Calculated properties

| Crystal | Symmetry | Functional | Result |
|---|---|---|---|
| MgSc5N6 | C2/m | r2SCAN | elastic constant C11 383 GPa; elastic constant C12 108 GPa; elastic constant C13 100 GPa; elastic constant C22 387 GPa; elastic constant C23 101 GPa; elastic constant C33 392 GPa |
| C5H12AlN | P21/c | r2SCAN+rVV10 | elastic constant C44 5.0 GPa; elastic constant C55 6.4 GPa; elastic constant C66 3.7 GPa; elastic constant C15 -3.4 GPa; elastic constant C25 -0.6 GPa; elastic constant C35 -3.0 GPa |
| TlCu2Te2 | I4/mmm | r2SCAN | elastic constant C11 64.3 GPa; elastic constant C12 22.5 GPa; elastic constant C13 24.0 GPa; elastic constant C33 52.9 GPa; elastic constant C44 14.1 GPa; elastic constant C66 7.6 GPa |
| LaAuO3 | Pbcm | r2SCAN | elastic constant C11 149 GPa; elastic constant C12 75.1 GPa; elastic constant C13 84.4 GPa; elastic constant C22 161 GPa; elastic constant C23 89.3 GPa; elastic constant C33 280 GPa |
| TbNiAl4 | Cmcm | r2SCAN | elastic constant C44 56.9 GPa; elastic constant C55 90.0 GPa; elastic constant C66 74.2 GPa |
| Sc2ZrTe4 | C2/m | r2SCAN+rVV10 | elastic constant C11 125 GPa; elastic constant C12 41.2 GPa; elastic constant C13 21.0 GPa; elastic constant C22 89.1 GPa; elastic constant C23 28.8 GPa; elastic constant C33 104 GPa |
| Na3Cu2SbO6 | C2/m | r2SCAN | elastic constant C44 54.2 GPa; elastic constant C55 52.3 GPa; elastic constant C66 63.5 GPa; elastic constant C15 27.6 GPa; elastic constant C25 9.1 GPa; elastic constant C35 17.1 GPa |
| CsVOCl4 | C2 | r2SCAN+rVV10 | elastic constant C44 13.0 GPa; elastic constant C55 9.0 GPa; elastic constant C66 8.4 GPa; elastic constant C15 5.9 GPa; elastic constant C25 -1.7 GPa; elastic constant C35 -3.3 GPa |
| HfMnPt6 | P4/mmm | r2SCAN | elastic constant C11 331 GPa; elastic constant C12 184 GPa; elastic constant C13 191 GPa; elastic constant C33 331 GPa; elastic constant C44 122 GPa; elastic constant C66 115 GPa |
| La2Cu2Ge | C2/m | r2SCAN | elastic constant C46 -1.7 GPa |
| NdCoSb2 | P4/nmm | r2SCAN | elastic constant C11 139 GPa; elastic constant C12 51.0 GPa; elastic constant C13 44.4 GPa; elastic constant C33 113 GPa; elastic constant C44 38.8 GPa; elastic constant C66 46.8 GPa |
| La5Ge3N | I4/mcm | r2SCAN | elastic constant C11 88.7 GPa; elastic constant C12 7.7 GPa; elastic constant C13 32.4 GPa; elastic constant C33 95.3 GPa; elastic constant C44 42.9 GPa; elastic constant C66 25.0 GPa |